Calculated properties

compound & case & method & remark & energy of the heaped or upright form less the flat-lying form [eV] \\
\hline
W_2 on β-Si$_3$N$_4$(10-10) (4.5 NH$_2$ nm⁻² and 4.5 NH nm⁻²) & unreacted with the surface & r2SCAN+rVV10 & this method missed its lab check; may include a change of the surface itself & -0.24 \\